r2SCAN predicts that InCu₂Dy (space group #225) has a ħΩ_p of 5.0 eV, a root mean square electron velocity on the Fermi surface of 0.72 ×10⁶ m/s, a ħω_ln of 11 meV, a λ-weighted rms phonon frequency √⟨ω²⟩ of 13 meV, an EPC constant λ × second moment of the phonon energy ⟨ω²⟩ of 54 meV² and a phonon energy at 50% of the integrated e-ph coupling strength λ of 11 meV.
PBEsol+SOC gives Au₃Sc (space group #59) a ħΩ_p of 4.2 eV, a root mean square electron velocity on the Fermi surface of 0.55 ×10⁶ m/s, a total density of states at EF (spin up + spin down) of 0.39 per eV per atom, a λ of 0.28, a transport electron-phonon coupling constant of 0.28 and a phonon energy ħω where cumulative λtr(ω) reaches λtr/2 of 9.3 meV.
r2SCAN gives NbTiP (space group #62) an a-axis plasma energy of 2.8 eV, a plasma frequency along the b axis of 2.6 eV and a plasma frequency ωp along c of 2.9 eV.
r2SCAN gives niobium indium carbide MAX phase (space group #194) a ħΩ_p of 4.2 eV, a root mean square electron velocity on the Fermi surface of 0.50 ×10⁶ m/s, a total density of states at EF (spin up + spin down) of 0.43 per eV per atom, a λ of 0.39, a transport electron-phonon coupling constant of 0.41 and a phonon energy ħω where cumulative λtr(ω) reaches λtr/2 of 22 meV.
r2SCAN gives AlAuHo (space group #62) a ħΩ_p of 3.6 eV, a root mean square electron velocity on the Fermi surface of 0.44 ×10⁶ m/s, a total density of states at EF (spin up + spin down) of 0.53 per eV per atom, a λ of 0.50, a transport electron-phonon coupling constant of 0.51 and a phonon energy ħω where cumulative λtr(ω) reaches λtr/2 of 11 meV.
r2SCAN predicts that InLi₂ (space group #63) has a ħΩ_p of 5.4 eV, a root mean square electron velocity on the Fermi surface of 0.91 ×10⁶ m/s, a total density of states at EF (spin up + spin down) of 0.25 per eV per atom, a λ of 0.39, a transport electron-phonon coupling constant of 0.40 and a phonon energy ħω where cumulative λtr(ω) reaches λtr/2 of 13 meV.
PBEsol+SOC gives OsTiP (space group #189) a ħΩ_p of 2.7 eV, a root mean square electron velocity on the Fermi surface of 0.22 ×10⁶ m/s, a total density of states at EF (spin up + spin down) of 0.79 per eV per atom, a λ of 1.21, a transport electron-phonon coupling constant of 1.21 and a phonon energy ħω where cumulative λtr(ω) reaches λtr/2 of 10 meV.
r2SCAN gives copper ditelluride (space group #205) a ħΩ_p of 3.3 eV, a root mean square electron velocity on the Fermi surface of 0.42 ×10⁶ m/s, a ħω_ln of 8.8 meV, a λ-weighted rms phonon frequency √⟨ω²⟩ of 11 meV, an EPC constant λ × second moment of the phonon energy ⟨ω²⟩ of 69 meV² and a phonon energy at 50% of the integrated e-ph coupling strength λ of 8.4 meV.
PBEsol+SOC gives Y2Au3GaAl4 (space group P-4m2) a ħΩ_p of 4.7 eV, a root mean square electron velocity on the Fermi surface of 0.66 ×10⁶ m/s, a total density of states at EF (spin up + spin down) of 0.37 per eV per atom, a λ of 0.42, a transport electron-phonon coupling constant of 0.42 and a phonon energy ħω where cumulative λtr(ω) reaches λtr/2 of 11 meV.
r2SCAN gives rock-salt scandium monophosphide a ħΩ_p of 2.7 eV, a root mean square electron velocity on the Fermi surface of 0.72 ×10⁶ m/s, a ħω_ln of 32 meV, a λ-weighted rms phonon frequency √⟨ω²⟩ of 35 meV, an EPC constant λ × second moment of the phonon energy ⟨ω²⟩ of 130 meV² and a phonon energy at 50% of the integrated e-ph coupling strength λ of 37 meV.
r2SCAN gives A15 W3Si (space group Pm-3n) a ħΩ_p of 6.0 eV, a root mean square electron velocity on the Fermi surface of 0.74 ×10⁶ m/s, a total density of states at EF (spin up + spin down) of 0.38 per eV per atom, a λ of 0.46, a transport electron-phonon coupling constant of 0.45 and a phonon energy ħω where cumulative λtr(ω) reaches λtr/2 of 17 meV.
PBEsol predicts that Pt₆MnSc (space group #123) has a majority-spin plasma energy of 3.8 eV, a majority-spin DOS at EF of 0.49 per eV per atom, an EPC constant λ (majority spin) of 0.34, a λtr (majority spin) of 0.35, a Drude plasma energy ħω_p in the minority-spin channel of 3.3 eV and a minority-spin density of states at the Fermi level of 0.33 per eV per atom.
r2SCAN predicts that TiAu₃Te₄ (space group #215) has a ħΩ_p of 2.5 eV, a root mean square electron velocity on the Fermi surface of 0.31 ×10⁶ m/s, a ħω_ln of 6.1 meV, a λ-weighted rms phonon frequency √⟨ω²⟩ of 11 meV, an EPC constant λ × second moment of the phonon energy ⟨ω²⟩ of 91 meV² and a phonon energy at 50% of the integrated e-ph coupling strength λ of 5.3 meV.
PBEsol+SOC gives CuIrMg₄ (space group #97) an a-axis plasma energy of 2.4 eV and a plasma frequency ωp along c of 2.6 eV.
PBEsol+SOC predicts that Al₃Au₄ (space group #139) has a ħΩ_p of 4.5 eV, a root mean square electron velocity on the Fermi surface of 0.95 ×10⁶ m/s, a total density of states at EF (spin up + spin down) of 0.14 per eV per atom, a λ of 0.32, a transport electron-phonon coupling constant of 0.37 and a phonon energy ħω where cumulative λtr(ω) reaches λtr/2 of 4.9 meV.
r2SCAN predicts that YMgRh (space group Pnma) has a ħΩ_p of 3.8 eV, a root mean square electron velocity on the Fermi surface of 0.48 ×10⁶ m/s, a ħω_ln of 12 meV, a λ-weighted rms phonon frequency √⟨ω²⟩ of 16 meV, an EPC constant λ × second moment of the phonon energy ⟨ω²⟩ of 76 meV² and a phonon energy at 50% of the integrated e-ph coupling strength λ of 13 meV.